Compound, Symmetry, Case, Functional, Remark, ΔE_f [eV]
B4Zr3, Immm, "neutral point defect H_i, 35-site supercell, μ_B at the B-rich limit", rev-vdW-DF2, doubtful: it includes the strain energy of another functional's geometry, -0.71
MgLa2Ni4Ge3, P-4m2, "neutral Ge vacancy (4-fold site), 30-atom cell, from the pure elements", DFT (PBEsol), -, 3.33
Al5As5GaP, R3, "neutral point defect Vac_Al (site 3 of 3), 24-atom cell, μ_i = μ_i(pure element)", vdW-DF2, -, 3.87
B2Fe3U, P6/mmm, "neutral point defect Vac_Fe, 36-atom cell, μ_i = μ_i(pure element)", HSE06 hybrid DFT, doubtful: it includes the strain energy of another functional's geometry, 1.87
Ca2CuPt3, R-3m, "neutral point defect Pt_Cu, 24-atom cell, μ_i = μ_i(pure element)", DFT (PBEsol), -, -0.54
Ba5Bi2O2, P4/mmm, "neutral point defect Vac_O, 36-atom cell, μ_i = μ_i(pure element)", SevenNet-l3i5 (machine-learned potential), -, 4.33
CrNiP, P-62m, "neutral P vacancy (3-fold site), 27-atom cell, from the pure elements", MACE-MPA-0 (machine-learned potential), -, 2.89
Al4CoTi, Amm2, "neutral point defect Vac_Al (site 2 of 4), 36-atom cell, μ_i = μ_i(pure element)", PET-OMat-S (machine-learned potential), -, 1.55